bare TiN(100) surface, reaction MoOCl4 → MoOCl3* + Cl* at a full inhibitor layer of butanal (bound by butanal → C4H7O* + ½ H2; 5.6 per nm²), less one molecule per cell,, A = 1.78 nm², P = 10 Pa | transition-state theory on optB88-vdW//r2SCAN+rVV10 (remark: not checked against measurements; from a constrained structure, not a true saddle; with estimated vibrations) | log10 of the reaction probability at 400 °C: 0.0
amorphous InGaZnO4 of low density (5.53 g/cm³), O atom (bonded to 1 In, 1 Ga and 1 Zn; 2.65 Å from the defect) at an O vacancy (charge 0; the missing O was bonded to 1 In and 2 Ga; nearest metals Ga at 1.5 Å, In at 1.7 Å, Ga at 2.5 Å, Zn at 3.3 Å and In at 3.4 Å) | HSE06 on r2SCAN geometries (remark: such values missed their lab check; a learned potential made the glass) | ¹⁷O C_Q: 5.06 MHz
Al/Ti co-doped o-HfO₂ (nonpolar Pbcn, 6.25 cation% Al, 3.12 cation% Ti, 1.56% of O sites vacant for charge compensation), zero pressure, one Hf₂₉Al₂TiO₆₃ SQS | r2SCAN+rVV10 | Q_Bader(Al), mean: 2.60 e | Q_Bader(Hf), mean: 2.73 e | Q_Bader(Ti), mean: 2.38 e | Q_Bader(O), mean: -1.38 e
V_O near the GeO₂/Ge(001) interface, 5.1 Å into the amorphous GeO2 from interface 2, total charge 0, reaction: Ge-Ge + H2 → Ge-H + H-Ge | HISS (remark: one path at one site in one model; may include a change elsewhere in the stack; not checked against measurements) | initial-state energy on the reaction path, measured from the bare neutral site and isolated H₂: 0.04 eV | energy of the transition state with respect to the neutral site plus free H₂: 1.68 eV | final-state energy on the reaction path, measured from the unreacted neutral site and isolated H₂: -1.24 eV
single gas-phase pair of neutral As and Pd atoms, energetically lowest electronic state obtained | scalar-relativistic r2SCAN | E_HOMO at R = 1.3 Å: -4.97 eV | E_HOMO at R = 1.4 Å: -4.89 eV | E_HOMO at R = 1.5 Å: -4.85 eV | E_HOMO at R = 1.6 Å: -4.77 eV | E_HOMO at R = 1.8 Å: -4.86 eV | E_HOMO at R = 2 Å: -4.96 eV
CoSi (P213), free-standing 0.44 nm thick (100) film, 8 atomic layers, both faces Co/Si-terminated and cut 1.32 Å above the next Co/Si layer, 300 K, current along the less conductive in-plane <100> axis | RPBE on rescaled r2SCAN geometries (remark: not checked against measurements; functionals differ widely on its moments) | ballistic-limit G/W: 3.01 G₀/nm | ballistic conductance per unit cross-sectional area: 0.523 ×10¹⁵ S/m² | ballistic G/A as a fraction of the bulk value: 6.94 | ratio of electrical conductivity to that of the bulk for a common constant relaxation time: 7.39 | G↑/(G↑ + G↓) in the ballistic limit (↑ = majority spin): 47 %
B on the Si site at the (112)[11̄0] symmetric tilt grain boundary in C11b MoSi₂, 0.82 nm² per solute atom | r2SCAN (remark: not checked against measurements) | Rice-Wang strengthening energy per solute atom (positive = strengthening, negative = embrittling), solute in its most stable site on either fracture surface: 0.74 eV | change in work of separation per area, solute in the most favourable surface site on either side of the fracture: 0.14 J/m^2 | segregation energy at the free surface for the solute in its preferred site on either fracture surface, zero at a substitutional site in bulk MoSi₂ (negative = segregates): -0.60 eV
Si-O bond-breaking step in wet etching of a silylated oxide or low-k film by aqueous HF₂⁻ (cluster model Si(CH₃)₃-OSi(OH)₃), 3 extra explicit H2O, [etchant] = 1 M, associative pathway | ωB97M-V/SMD//B3LYP-D4 (remark: this method missed its lab check) | ΔG‡ component at 25 °C from the electronic energy in vacuum: -61.6 kJ mol⁻¹ | continuum solvation contribution to the Gibbs energy of activation at 25 °C: 75.3 kJ mol⁻¹ | ΔZPE term of the free-energy barrier ΔG‡ at 25 °C: 12.7 kJ mol⁻¹ | thermal enthalpy part of the Gibbs energy barrier at 25 °C: -1.9 kJ mol⁻¹ | -TΔS term in the Gibbs free energy barrier at 25 °C: 60.3 kJ mol⁻¹
interstitial H in the near-interface region of a pseudomorphic Al₀.₂₅Ga₀.₇₅N/GaN(0001) heterostructure, 2.5 Å into the Al0.25Ga0.75N from interface 1, the Ga face, (0001), of GaN against Al0.25Ga0.75N, bonded to 1 Ga + 1 N at charge +1, bonded to 1 Al + 2 Ga at charge -1, Fermi level at the VBM of GaN, against H2 molecules | r2SCAN (remark: one site in one model; its depth differs with its charge; not checked against measurements) | formation energy (q = +1): -0.02 eV
alpha-alumina (R3̄c), F dopant on an O site (F_O) | r2SCAN with HSE06 band edges (remark: a charge may not be stable; a further charge may be stable; this method missed its lab check) | most positive stable charge: 1 e | lowest stable charge state q: -1 e
clean ruthenium (0001) surface, (1-ethyl-1,4-cyclohexadiene)(ethylbenzene)ruthenium adsorbed on a full inhibitor layer of trimethoxy(propyl)silane (bound by Si(nPr)(OMe)3 → SiC6H15O3* + ½ H2; 1.9 per nm²), less one molecule per cell,, A = 1.57 nm², P = 10 Pa | transition-state theory on r2SCAN+rVV10 (remark: not checked against measurements; with estimated vibrations) | lg θeq for molecular adsorption at 250 °C, with no reactions considered: 0.0
Al₂SiO₅ in non-crystalline form, reaction Si-O + NH3 → Si-NH2 + H-O of one molecule with one Si-O bond, one 1.6 Å bond screened for low product energy, nearest neighbours 4 O for the attacked Si and 1 Si plus 1 Al for the leaving O, whose bond angle is 156° | r2SCAN+rVV10 (remark: a learned potential made the glass; other bonds change too; the highest of 3 saddles; rough, as the saddle's unstable mode wasn't resolved; a higher saddle may lie on the way) | zero-point energy correction to the transition-state energy relative to the free gas and the empty glass: 0.14 eV